Simulation summary

| compound | symmetry | case | theory | remark | result |
|---|---|---|---|---|---|
| (110)-oriented Ca$_5$PdAu$_4$ surface | P4/mmm | 7.5 Å slab | PBEsol | - | theoretical E$_{gap}$ 0.0 eV |
| NiAs-type SnCu | - | - | SOGGA | - | average DOS within approximately ±0.4 eV of the Fermi level 0.319 states/eV per atom |
| PbCd$_2$STe$_2$ | P3m1 | - | r2SCAN | - | unit-cell parameter a 4.684 Å; unit cell dimension c 11.22 Å |
| YSeS | P1 | - | HSE06 | - | atomic volume 25 Å³ per atom |
| La2Pd3RuGe4 | P-4m2 | neutral La vacancy, 30-atom cell | PBEsol | - | average DOS within approximately ±0.4 eV of the Fermi level 0.487 states/eV per atom |
| BaPdSn$_3$ | - | film with its surfaces parallel to the (100) planes, t ≈ 10 Å, outermost Pd atoms replaced with Pt | HSE06 | - | theoretical E$_{gap}$ 0.0 eV |
| MgSc$_3$In$_2$ | P4/mmm | - | HSE06 | - | average DOS within approximately ±0.2 eV of the Fermi level 0.481 states/eV per atom |
| NbW$_7$ | R$\bar{3}$m | neutral Nb-on-W antisite (NbW) (site 2 of 3), in the niobium-rich limit, using a cell of 32 atoms | r2SCAN | - | defect formation enthalpy ΔH$_f$ -0.2 eV |
| Ti2Nb2CN3 | P4/mmm | (110) surface, 8.6 Å film | HSE06 | doubtful: it includes the strain energy of another functional's geometry | surface energy per unit area 1.4 J/m2 |
| Al$_2$GaS$_3$ | C2/m | - | PBEsol+D3(BJ) | doubtful: it includes the strain energy of another functional's geometry | energy relative to the composition-weighted average of GaS and AlS in their C2/m forms -1.744 meV per atom |
| (100)-oriented Ag$_7$Cu$_2$ surface | P$\bar{1}$ | 9.6 Å slab | HSE06 | doubtful: a label or description may not fit the structure that was computed | average DOS within approximately ±0.2 eV of the Fermi level 0.289 states/eV per atom |
| (10$\bar{1}$0)-oriented Zr$_3$RhGa$_5$ surface | P$\bar{6}$2m | 5.7 Å slab | HISS | - | average DOS within approximately ±0.2 eV of the Fermi level 0.475 states/eV per atom |
| ZrTi$_2$Pt$_3$Si$_3$ | P3m1 | Ga atom occupying a Si lattice site (GaSi) (site 1 of 3), 1/12 substitution | PET-OMat-S (machine-learned potential) | - | substitution energy E$_{sub}$ 0.3 eV |
| trirutile Ta$_2$VO$_6$ | - | Ni atom occupying a vanadium lattice site (Ni$_{V}$), 1/4 substitution | HSE06 | not the ground state | theoretical widest gap in the density of states around E$_F$ 1.522 eV; theoretical highest occupied to lowest unoccupied eigenvalue gap 1.522 eV; net spin magnetisation per cell 11 μ_B; largest on-site spin moment 2.336 μ_B |
| ordered Si$_{0.75}$Ge$_{0.25}$S | Cm | - | LDA | doubtful: it includes the strain energy of another functional's geometry | E$_f$ -0.4 eV/atom |
| (100)-oriented BaAu$_2$SnSb surface | I$\bar{4}$m2 | 7.1 Å slab | r2SCAN+D3(BJ)-ATM | - | average DOS within approximately ±0.2 eV of the Fermi level 0.513 states/eV per atom |
| TaW$_5$Mo$_2$ | Pbam | neutral W-site vacancy (VW) (site 3 of 3), 32-atom host supercell | r2SCAN | - | average DOS within approximately ±0.4 eV of the Fermi level 0.483 states/eV per atom |
| Zr$_2$TiSn$_2$Se$_{10}$ | C2/m | - | evGW@r2SCAN | - | theoretical widest gap in the density of states around E$_F$ 0.886 eV; theoretical highest occupied to lowest unoccupied eigenvalue gap 0.886 eV |
| Zn7S2Te5 | R3m | - | PBEsol | - | B$_0$ 55 GPa |
| Sr3Pt8Zn | Cm | - | PBEsol | - | average DOS within approximately ±0.4 eV of the Fermi level 0.468 states/eV per atom |
| (101)-oriented BaMn$_2$Bi$_2$ surface | I4/mmm | 4.3 Å slab | PBEsol | not the ground state | average DOS within approximately ±0.2 eV of the Fermi level 0.801 states/eV per atom; near-E$_F$ spin polarization -10.82 %; largest on-site spin moment 3.683 μ_B |
| (11$\bar{2}$0)-oriented CaCu$_2$As$_2$ surface | P$\bar{3}$m1 | 4.0 Å slab | r2SCAN+SOC | doubtful: it includes the strain energy of another functional's geometry | surface energy per unit area 0.7 J/m2 |
| NbAuAl | I4mm | - | r2SCAN | - | average DOS within approximately ±0.2 eV of the Fermi level 0.549 states/eV per atom; mean Fermi velocity ⟨v$_F$⟩ 3.928 10⁵ m/s |
| Nb$_6$PtAg | Pm$\bar{3}$ | Cu atom occupying a Pt lattice site (CuPt), 1/4 substitution | HISS | - | average DOS within approximately ±0.4 eV of the Fermi level 0.817 states/eV per atom |
| Li$_2$InGaS$_4$ | I$\bar{4}$ | Sn atom occupying an In lattice site (SnIn), 1/4 substitution | PET-OMat-S+D3(BJ) (machine-learned potential) | - | substitution energy E$_{sub}$ 1.0 eV |
| Sr$_2$TaO$_4$ | I4/mmm | neutral O-site vacancy (VO) (next to 2 Ta), 35-site supercell, all Δμ = 0 relative to the elemental phases | r2SCAN | doubtful: it includes the strain energy of another functional's geometry | defect formation enthalpy ΔH$_f$ 5.4 eV |
| Ca$_3$Y$_3$AgS$_8$ | R$\bar{3}$m | neutral S-site vacancy (VS) (5-fold site), 30-atom host supercell | r2SCAN | - | average outward displacement of the defect's nearest neighbors -0.221 Å; max. displacement of host atoms 1.374 Å |
| (010)-oriented Ca$_5$Ag surface | C2/m | 7.7 Å slab | r2SCAN | - | mean distance to the closest neighbouring atom 3.206 Å; z$_{max}$ − z$_{min}$ of the slab's atomic positions 6.123 Å; shortest interatomic distance d$_{min}$ 3.014 Å |
| TaMoN | P4/nmm | Mn substituting for Mo, 1 in 8 | r2SCAN | - | substitution energy E$_{sub}$ 0.7 eV |
| WMo$_3$Se$_6$Te$_2$ | Pmm2 | - | PBEsol+DMFT | - | max. long-lived d moment (PM state) 0.043 μ_B; maximum instantaneous local moment of a d shell 1.770 μ_B |
| ordered ScTe$_{0.5}$Se$_{0.5}$ | R$\bar{3}$m | neutral Te self-interstitial (Te$_{i}$), 28-site supercell, all Δμ = 0 relative to the elemental phases | r2SCAN+rVV10 | doubtful: it includes the strain energy of another functional's geometry | defect formation enthalpy ΔH$_f$ 3.6 eV |
| chalcopyrite LiAlTe$_2$ | - | Co atom occupying an Al lattice site (CoAl), 1/10 substitution | HISS | - | net spin magnetisation per cell 4 μ_B; largest on-site spin moment 2.628 μ_B |